We ran r2SCAN+rVV10 on a RaTiO$_{3}$(210) slab (space group P4mm, tetragonal) and found that its surface energy is 0.9 J/m².

When a Sc$_{3}$AsS$_{3}$(110) slab (space group Pm$\bar{3}$m, cubic) is calculated with DFT-r2SCAN, the surface energy is 0.7 J/m².

We ran r2SCAN+rVV10 on a Li$_{3}$Y$_{5}$Te$_{8}$(01$\bar{1}$2) slab (space group R$\bar{3}$m, rhombohedral) and found that its surface energy is 0.5 J/m².

We ran r2SCAN+rVV10 on the (10-14) surface of Cd8TeS15 (space group R3) and found that its surface energy is 0.7 J/m².

When a Fe$_{2}$RuAl$_{2}$Si$_{3}$(10$\bar{2}$) slab (space group P$\bar{1}$, triclinic) is calculated with DFT-r2SCAN, the surface energy is 1.8 J/m².

When an Y$_{5}$Cu$_{4}$Bi$_{3}$(01$\bar{1}$4) slab (space group P$\bar{3}$m1, trigonal) is calculated with DFT-r2SCAN, the surface energy is 0.8 J/m².

We ran DFT-r2SCAN on a Zr$_{2}$TiNi$_{2}$(100) slab (space group Pnnm, orthorhombic) (spin-unpolarized) and found that its surface energy is 1.9 J/m².

We ran DFT-r2SCAN on a Ca$_{2}$Bi$_{2}$O$_{7}$(10$\bar{1}$3) slab (space group P3$_{1}$21, trigonal) (remark: may be polar) and found that its surface energy is 1.0 J/m².

We ran r2SCAN+rVV10 on the (11-1) surface of KAgMgSnO4 (space group P21/c) and found that its surface energy is 1.0 J/m².

We ran DFT-r2SCAN on a MgPdWO$_{6}$(0001) slab (space group P312, trigonal) (remark: may be polar) and found that its surface energy is 1.4 J/m².

We ran r2SCAN+rVV10 on the (001) surface of K2SrB3CN2 (space group C2) and found that its surface energy is 0.3 J/m².

We ran DFT-r2SCAN on an AlWO$_{4}$(110) slab (space group C2/m, monoclinic) and found that its surface energy is 1.6 J/m².

When a Pd$_{4}$Pt$_{2}$Au$_{3}$Bi(112) slab (space group P4mm, tetragonal) is calculated with r2SCAN+rVV10, the surface energy is 1.6 J/m².

When the (321) surface of Zr4NiGe (space group I422) (no spin) is calculated with DFT-PBEsol, the surface energy is 2.0 J/m².

We ran DFT-r2SCAN on a ScCu$_{4}$Au(311) slab (space group F$\bar{4}$3m, cubic) and found that its surface energy is 1.7 J/m².

When the (011) surface of La5NiBi2 (space group Pnma) is calculated with DFT-r2SCAN, the surface energy is 0.7 J/m².

When the (121) surface of LiCuO2 (space group P21/c) is calculated with r2SCAN+U+rVV10, the surface energy is 1.2 J/m².

We ran DFT-r2SCAN on a Ta$_{10}$Ni$_{2}$Rh$_{3}$(301) slab (space group Pnnm, orthorhombic) (spin-unpolarized) and found that its surface energy is 2.8 J/m².

When the (110) surface of BeSiAs2 (space group Pna21) is calculated with DFT-r2SCAN (remark: may be polar), the surface energy is 0.9 J/m².

We ran r2SCAN+rVV10 on a Na$_{2}$LuBiTe$_{4}$(10$\bar{1}$) slab (space group P2/c, monoclinic) and found that its surface energy is 0.4 J/m².

We ran r2SCAN+rVV10 on the (010) surface of MnIn22SiAs8Se24 (space group Cm) and found that its surface energy is 0.5 J/m².

When an In$_{2}$P$_{3}$N$_{7}$(102) slab (space group P$\bar{4}$2$_{1}$m, tetragonal) is calculated with DFT-r2SCAN, the surface energy is 1.5 J/m².

When the (001) surface of BaCuN (space group C2/c) is calculated with r2SCAN+rVV10, the surface energy is 0.8 J/m².

We ran r2SCAN+rVV10 on an Ag$_{2}$CdGeS$_{4}$(110) slab (space group I$\bar{4}$, tetragonal) and found that its surface energy is 0.6 J/m².

We ran r2SCAN+rVV10 on a (201) slab of cobalt sulfarsenide (CoAsS) (space group P2$_{1}$3, cubic) (spin-unpolarized) and found that its surface energy is 1.9 J/m².

We ran DFT-r2SCAN on a RuRhGe$_{3}$(001) slab (space group P$\bar{4}$c2, tetragonal) and found that its surface energy is 0.9 J/m².

We ran DFT-r2SCAN on the (010) surface of Zn4(NH2)2ClF5 (space group Pm) and found that its surface energy is 0.3 J/m².

When a ZrNi$_{4}$Ge$_{2}$(210) slab (space group P4$_{2}$/mnm, tetragonal) (spin-unpolarized) is calculated with DFT (LDA), the surface energy is 2.2 J/m².

We ran r2SCAN+rVV10 on a LiMg$_{2}$CdAlS$_{5}$(10$\bar{1}$) slab (space group C2, monoclinic) and found that its surface energy is 0.7 J/m².

We ran r2SCAN+rVV10 on a 4H-indium nitride(0001) slab and found that its surface energy is 2.3 J/m².

When a Tm$_{3}$BO$_{6}$(021) slab (space group Cmc2$_{1}$, orthorhombic) is calculated with DFT-r2SCAN (remark: may be polar), the surface energy is 1.6 J/m².

When the (21-30) surface of ScNbCoAl3 (space group P63mc) is calculated with DFT-r2SCAN, the surface energy is 1.9 J/m².